{"formula": "SrGeTe₂", "sg": "#123", "xc": "DFT-LDA", "mean electron effective mass [m_e]": 0.14}